First-principles data

4H-carborundum, pair made of antisite Si on the C sublattice and O in an interstitial position, 4H polytype, charge -1, spin 1/2, on the hexagonal site of C, about Cs symmetry, nucleus: C with 4 Si at 1.86 to 1.91 Å, 4.25 Å from the atom with the most spin | r2SCAN on HSE06 geometries (remark: this charge is never the stable one; in a test radical the isotropic part was over 25% off the all-electron value) | isotropic ¹³C hyperfine coupling a: 19.5 MHz | axial ¹³C hyperfine coupling b (A∥ = a + 2b): 1.78 MHz